Simulation summary

molybdenum, +3% uniaxial strain along [111], other dimensions held | GGA-PBEsol | in-plane ρλ product 6.139 10⁻¹⁶ Ω m² | ρλ along the c-axis 6.082 10⁻¹⁶ Ω m² | strain energy 17.23 meV atom⁻¹ | tension-positive uniaxial stress 11.06 GPa
B2AsSb (R3m), +0.75% uniaxial strain along [0001] | MACE-MPA-0 (machine-learned potential) | strain energy 0.521 meV atom⁻¹ | tension-positive uniaxial stress 1.383 GPa